Relaxed structures from a DFT study of Ta at the Σ27 (115)[1-10] symmetric tilt grain boundary in fcc Cu

They can include metastable forms and reference structures, such as a clean host or a free molecule. Learned potentials proposed many of the starting structures, and made any amorphous part.

A bicrystal and its third vector (Cu215Ta), relaxed in r2SCAN:
216
Lattice="7.5851 0 0 0 13.1378 0.0037 0 0.0071 25.0346" pbc="T T T"
Cu 2.518 7.584 0.283
Cu 5.045 7.584 0.283
Cu 7.574 7.581 0.287
Cu 1.253 2.957 0.718
Cu 3.781 2.957 0.717
Cu 6.31 2.957 0.718
Cu 1.255 5.522 1.013
Cu 3.782 5.521 1.014
Cu 6.308 5.522 1.013
Cu 2.514 10.697 0.959
Cu 5.049 10.697 0.959
Cu 7.574 10.695 0.965
Cu 1.253 12.779 1.394
Cu 3.781 12.78 1.397
Cu 6.309 12.779 1.394
Cu 1.254 8.707 2.06
Cu 3.782 8.707 2.057
Cu 6.309 8.707 2.06
Cu 2.516 1.588 2.283
Cu 5.046 1.588 2.283
Cu 7.574 1.588 2.285
Cu 2.517 4.093 2.636
Cu 5.046 4.093 2.636
Cu 7.574 4.094 2.634
Cu 2.517 6.68 3.029
Cu 5.047 6.68 3.028
Cu 7.575 6.676 3.026
Cu 1.253 10.964 3.094
Cu 3.782 10.961 3.078
Cu 6.311 10.964 3.094
Cu 1.252 0.124 3.817
Cu 3.782 0.122 3.814
Cu 6.311 0.124 3.817
Cu 1.253 2.539 4.235
Cu 3.782 2.535 4.229
Cu 6.311 2.539 4.235
Cu 2.523 9.146 4.204
Cu 5.042 9.146 4.204
Cu 7.575 9.137 4.198
Cu 1.255 4.977 4.612
Cu 3.782 4.98 4.607
Cu 6.31 4.977 4.612
Cu 2.524 11.61 5.156
Cu 5.041 11.61 5.156
Cu 7.575 11.611 5.167
Cu 1.257 7.338 5.264
Cu 3.783 7.338 5.27
Cu 6.309 7.337 5.264
Cu 2.52 0.892 5.812
Cu 5.045 0.892 5.812
Cu 7.575 0.889 5.816
Cu 2.523 3.284 6.235
Cu 5.042 3.284 6.235
Cu 7.575 3.278 6.239
Cu 1.255 9.857 6.277
Cu 3.783 9.869 6.297
Cu 6.31 9.857 6.277
Cu 2.521 5.667 6.682
Cu 5.046 5.667 6.682
Cu 7.576 5.664 6.677
Cu 1.266 12.35 7.245
Cu 3.783 12.349 7.25
Cu 6.3 12.35 7.246
Cu 2.519 8.089 7.359
Cu 5.048 8.089 7.359
Cu 7.576 8.077 7.351
Cu 1.264 1.593 7.878
Cu 3.783 1.569 7.883
Cu 6.301 1.593 7.878
Cu 1.255 4.026 8.244
Cu 3.784 4.004 8.249
Cu 6.312 4.026 8.244
Cu 7.576 10.533 8.367
Cu 2.516 10.565 8.387
Cu 5.051 10.565 8.387
Cu 1.257 6.429 8.683
Cu 3.784 6.425 8.683
Cu 6.31 6.428 8.683
Cu 1.256 8.696 9.456
Cu 3.784 8.707 9.455
Cu 6.312 8.696 9.456
Cu 2.555 12.994 9.539
Cu 5.012 12.994 9.539
Ta 7.576 13.004 9.547
Cu 2.517 2.459 9.859
Cu 5.051 2.459 9.859
Cu 7.576 2.521 9.87
Cu 2.521 4.951 10.193
Cu 5.047 4.951 10.193
Cu 7.577 4.986 10.203
Cu 1.266 10.896 10.567
Cu 3.784 10.928 10.551
Cu 6.302 10.896 10.567
Cu 1.265 6.867 11.137
Cu 3.784 6.854 11.13
Cu 6.304 6.867 11.137
Cu 3.784 1.116 11.538
Cu 1.265 1.148 11.567
Cu 6.304 1.148 11.567
Cu 2.529 8.915 11.616
Cu 5.039 8.914 11.616
Cu 7.577 8.913 11.612
Cu 3.784 3.626 11.78
Cu 1.256 3.654 11.795
Cu 6.313 3.654 11.795
Cu 2.515 12.198 12.235
Cu 5.054 12.198 12.235
Cu 7.577 12.198 12.252
Cu 2.525 5.557 12.833
Cu 5.044 5.557 12.833
Cu 7.577 5.568 12.833
Cu 1.255 10.205 13.228
Cu 3.784 10.221 13.218
Cu 6.314 10.205 13.228
Cu 2.524 2.517 13.522
Cu 5.045 2.516 13.522
Cu 7.577 2.514 13.52
Cu 1.257 7.626 13.554
Cu 3.784 7.619 13.557
Cu 6.311 7.626 13.554
Cu 1.255 0.411 13.937
Cu 3.785 0.411 13.921
Cu 6.314 0.411 13.937
Cu 1.256 4.479 14.626
Cu 3.784 4.483 14.639
Cu 6.312 4.479 14.626
Cu 2.519 11.587 14.791
Cu 5.049 11.587 14.791
Cu 7.577 11.581 14.802
Cu 2.523 9.083 15.154
Cu 5.045 9.083 15.154
Cu 7.577 9.08 15.157
Cu 1.257 2.207 15.641
Cu 3.784 2.205 15.648
Cu 6.311 2.207 15.641
Cu 2.516 6.508 15.575
Cu 5.051 6.508 15.575
Cu 7.576 6.506 15.569
Cu 1.256 13.038 16.345
Cu 3.784 13.039 16.345
Cu 6.311 13.038 16.345
Cu 2.517 4.022 16.757
Cu 5.05 4.022 16.757
Cu 7.576 4.025 16.752
Cu 1.258 10.633 16.759
Cu 3.784 10.636 16.754
Cu 6.31 10.633 16.759
Cu 1.255 8.206 17.143
Cu 3.783 8.204 17.142
Cu 6.312 8.206 17.143
Cu 2.518 1.538 17.711
Cu 5.049 1.538 17.712
Cu 7.576 1.538 17.709
Cu 1.253 5.843 17.791
Cu 3.783 5.842 17.789
Cu 6.312 5.843 17.791
Cu 2.518 12.269 18.349
Cu 5.049 12.269 18.349
Cu 7.576 12.269 18.349
Cu 1.252 3.297 18.814
Cu 3.783 3.296 18.814
Cu 6.313 3.297 18.814
Cu 2.521 9.889 18.775
Cu 5.045 9.889 18.775
Cu 7.576 9.889 18.772
Cu 2.518 7.506 19.21
Cu 5.047 7.506 19.21
Cu 7.575 7.505 19.212
Cu 1.254 0.794 19.796
Cu 3.783 0.794 19.792
Cu 6.312 0.794 19.796
Cu 2.518 5.083 19.865
Cu 5.047 5.083 19.865
Cu 7.575 5.082 19.867
Cu 1.254 11.577 20.419
Cu 3.782 11.578 20.418
Cu 6.311 11.576 20.419
Cu 1.254 9.142 20.783
Cu 3.782 9.142 20.787
Cu 6.31 9.142 20.783
Cu 2.517 2.591 20.88
Cu 5.047 2.591 20.88
Cu 7.575 2.59 20.884
Cu 1.253 6.728 21.209
Cu 3.782 6.729 21.207
Cu 6.311 6.728 21.209
Cu 1.254 4.435 21.949
Cu 3.782 4.435 21.947
Cu 6.309 4.435 21.949
Cu 2.516 0.141 22.035
Cu 5.048 0.141 22.035
Cu 7.574 0.143 22.037
Cu 2.518 10.691 22.388
Cu 5.046 10.691 22.388
Cu 7.574 10.688 22.387
Cu 2.517 8.19 22.734
Cu 5.046 8.19 22.734
Cu 7.574 8.189 22.731
Cu 1.253 2.186 23.021
Cu 3.781 2.185 23.017
Cu 6.309 2.186 23.021
Cu 1.252 6.259 23.641
Cu 3.781 6.258 23.639
Cu 6.31 6.259 23.64
Cu 1.252 12.088 24.028
Cu 3.781 12.088 24.033
Cu 6.311 12.088 24.028
Cu 2.517 4.183 24.086
Cu 5.045 4.183 24.086
Cu 7.574 4.187 24.09
Cu 1.251 9.543 24.302
Cu 3.781 9.544 24.303
Cu 6.312 9.543 24.302
Cu 2.518 1.007 24.757
Cu 5.044 1.007 24.757
Cu 7.574 1.007 24.759

A bicrystal and its third vector (Cu71Ta), relaxed in r2SCAN:
72
Lattice="2.5284 0 0.0001 0 13.1378 0.0122 0.0008 0.0231 25.1204" pbc="T T T"
Cu 2.527 7.588 0.251
Cu 1.263 2.965 0.71
Cu 2.527 10.696 0.932
Cu 1.263 5.531 1.007
Cu 1.263 12.778 1.386
Cu 1.263 8.699 2.031
Cu 2.527 1.59 2.273
Cu 2.527 4.095 2.631
Cu 2.527 6.685 3.028
Cu 1.263 10.951 3.057
Cu 1.262 0.115 3.8
Cu 1.263 2.534 4.22
Cu 2.527 9.129 4.177
Cu 1.263 4.985 4.601
Cu 2.527 11.586 5.122
Cu 1.263 7.343 5.28
Cu 2.527 0.878 5.793
Cu 2.527 3.282 6.213
Cu 1.263 9.843 6.272
Cu 2.527 5.667 6.678
Cu 1.262 12.305 7.203
Cu 2.528 8.083 7.387
Cu 1.262 1.598 7.843
Cu 1.263 4.017 8.227
Cu 2.527 10.497 8.411
Cu 1.263 6.415 8.69
Cu 1.264 8.648 9.528
Ta 2.526 12.97 9.586
Cu 2.527 2.505 9.872
Cu 2.528 4.958 10.186
Cu 1.262 10.797 10.678
Cu 1.264 6.805 11.186
Cu 1.261 1.211 11.65
Cu 2.528 8.828 11.721
Cu 1.264 3.68 11.808
Cu 2.528 12.219 12.304
Cu 2.528 5.546 12.905
Cu 1.264 10.203 13.281
Cu 2.528 2.606 13.592
Cu 1.264 7.592 13.655
Cu 1.264 0.468 13.993
Cu 1.264 4.549 14.749
Cu 0 11.614 14.836
Cu 2.528 9.107 15.22
Cu 1.264 2.249 15.71
Cu 2.528 6.553 15.691
Cu 1.265 13.071 16.395
Cu 1.264 10.671 16.81
Cu 2.529 4.048 16.855
Cu 1.264 8.248 17.224
Cu 0 1.568 17.77
Cu 1.264 5.876 17.878
Cu 0 12.303 18.403
Cu 2.528 9.926 18.835
Cu 1.265 3.314 18.904
Cu 2.529 7.541 19.287
Cu 1.265 0.824 19.856
Cu 0 5.108 19.942
Cu 1.264 11.609 20.475
Cu 1.264 9.176 20.848
Cu 0.001 2.612 20.966
Cu 1.264 6.758 21.276
Cu 1.265 4.463 22.022
Cu 0 0.172 22.098
Cu 2.529 10.726 22.447
Cu 2.529 8.224 22.794
Cu 1.265 2.214 23.101
Cu 1.265 6.29 23.704
Cu 1.265 12.125 24.097
Cu 2.529 4.218 24.162
Cu 1.265 9.58 24.359
Cu 2.529 1.042 24.841
